Computed values

Formula & Space group & Case & Functional & Remark & Result \\
\hline
CaMgZn2Al2 & P-3m1 & neutral Zn vacancy, 36-atom cell & r²SCAN & - & N(E) within ~0.4 eV of E$_F$ 0.363 states/eV per atom \\
TiCuAgF$_8$ & P3m1 & - & mBEEF & - & calculated bandgap 0.00 eV \\
Y8CTe4Se3 & R-3m & - & r2SCAN+SOC & - & N(E) within ~0.4 eV of E$_F$ 0.342 states/eV per atom \\
CuHg$_2$AlS$_4$ & I-4 & gold substituting for mercury (Au$_\text{Hg}$) (site 2 of 2), sublattice concentration 1/10 & PBEsol & doubtful & M$_{tot}$ per cell 0.179 Bohr magnetons; largest single-site spin moment (m$_{max}$) 0.032 Bohr magnetons \\
GaMoO4F & P4/nmm & (100) surface, 13.6 Å film & r2SCAN+rVV10 & - & E$_{vac}$ − E$_{VBM}$ 8.41 eV \\
Co$_4$Ni & C2/m & (100) surface plane, t$_{film}$ = 7.1 Å & PBEsol & - & N(E) within ~0.2 eV of E$_F$ 1.128 states/eV per atom; degree of spin polarisation around E$_F$ -72.13 %; largest single-site spin moment (m$_{max}$) 1.807 Bohr magnetons \\
TiV & P4/nmm & Hf substituting for Ti, 1 in 16 & rev-vdW-DF2 & - & N(E) within ~0.4 eV of E$_F$ 1.558 states/eV per atom \\
MgMnP & P4/nmm & (100) surface plane, t$_{film}$ = 5.6 Å & LDA & doubtful: it includes the strain energy of another functional's geometry & surface energy per unit area 1.86 J/m2 \\